Calculated properties

SnSe2 (tin diselenide), 2D sheet by r²SCAN+D3(BJ) => ionization potential (IP) 6.37 eV